| formula | case | theory | remark | result |
|---|---|---|---|---|
| amorphous Al2O3 film surface with an areal OH density of 7.2/nm² | inhibitor layer of (diethylamino)trimethylsilane (bound by SiMe3(NEt2) + H* → SiC3H9* + C4H11N), slab cell with a surface area of 1.11 nm² | r2SCAN+rVV10 | this method missed its lab check on layers' densities and losses; one patch of a glass that a learned potential made; the slab has a lower form; this layer may not form | reaction energy per added molecule from 0 to 0.9 per nm² -1.15 eV; reaction energy per added molecule from 0.9 to 1.8 per nm² -1.18 eV; reaction energy per added molecule from 1.8 to 2.7 per nm² -1.02 eV; reaction energy per added molecule from 2.7 to 3.6 per nm² -0.37 eV |
| bare Cu(111) | inhibitor layer of bis(dimethylamino)dimethylsilane (bound by SiMe2(NMe2)2 → SiC6H17N2* + ½ H2), 1.48 nm² cell | rev-vdW-DF2//r2SCAN+rVV10 | r2SCAN+rVV10 missed its lab check on layers' densities and losses; this layer may not form | reaction energy per added molecule from 0 to 0.7 per nm² 0.03 eV; reaction energy per added molecule from 0.7 to 1.3 per nm² 0.14 eV |
| amorphous HfO2 film surface with an areal OH density of 6.7/nm² | inhibitor layer of (diethylamino)trimethylsilane (bound by SiMe3(NEt2) + H* → SiC3H9* + C4H11N), slab cell with a surface area of 1.19 nm² | r2SCAN+rVV10 | this method missed its lab check on layers' densities and losses; one patch of a glass that a learned potential made | reaction energy per added molecule from 0 to 0.8 per nm² -1.07 eV; reaction energy per added molecule from 0.8 to 1.7 per nm² -1.10 eV; reaction energy per added molecule from 1.7 to 2.5 per nm² -0.80 eV; reaction energy per added molecule from 2.5 to 3.3 per nm² -0.51 eV |
| methylated amorphous SiO2 (a model of SiOCH), with 2.8 Si-CH3 and 1.4 OH per nm² | inhibitor layer of butylphosphonic acid (bound by BuPO3H2 + OH* → PC4H10O3* + H2O), 1.45 nm² cell | optB88-vdW//r2SCAN+rVV10 | r2SCAN+rVV10 missed its lab check on layers' densities and losses; another form might fill its gaps; one patch of a glass that a learned potential made; the slab may have a lower form | reaction energy per added molecule from 0 to 0.7 per nm² -0.73 eV; reaction energy per added molecule from 0.7 to 1.4 per nm² 0.27 eV |
| clean tungsten (110) surface | inhibitor layer of ethanol (bound by EtOH → C2H5O* + ½ H2), slab cell with a surface area of 1.48 nm² | optB88-vdW//r2SCAN+rVV10 | r2SCAN+rVV10 missed its lab check on layers' densities and losses | reaction energy per added molecule from 0 to 0.7 per nm² -1.75 eV; reaction energy per added molecule from 0.7 to 1.3 per nm² -1.62 eV; reaction energy per added molecule from 1.3 to 2.7 per nm² -1.66 eV; reaction energy per added molecule from 2.7 to 3.4 per nm² -1.68 eV; reaction energy per added molecule from 3.4 to 4.7 per nm² -1.49 eV; reaction energy per added molecule from 4.7 to 5.4 per nm² -1.05 eV |
| bare TiN(100) | ordered monolayer of the thiol C6H6S (R-SH → RS* + ½ H2, R = phenyl) | rev-vdW-DF2 | not checked against measurements; a small difference, which magnifies errors | ΔE_rxn per additional molecule for a coverage change from 3.20 to 3.74 nm⁻² (exothermic if negative) -1.1 eV; ΔE_rxn per additional molecule for a coverage change from 3.74 to 4.48 nm⁻² (exothermic if negative) -0.4 eV |
| bare Mo(110) | ordered monolayer of the carboxylic acid C19H38O2 (R-COOH → RCOO* + ½ H2, R = octadecyl) | rev-vdW-DF2 | not checked against measurements; a small difference, which magnifies errors; at one density or more, a carboxylate has bent over, and binds through its carbon too | ΔE_rxn per additional molecule for a coverage change from 3.58 to 4.09 nm⁻² (exothermic if negative) -2.9 eV; ΔE_rxn per additional molecule for a coverage change from 4.09 to 4.77 nm⁻² (exothermic if negative) -2.8 eV |
| clean ruthenium (0001) surface | inhibitor layer of isopropanol (bound by iPrOH → C3H7O* + ½ H2), slab cell with a surface area of 1.57 nm² | optB88-vdW//r2SCAN+rVV10 | r2SCAN+rVV10 missed its lab check on layers' densities and losses | reaction energy per added molecule from 3.8 to 4.4 per nm² -0.28 eV |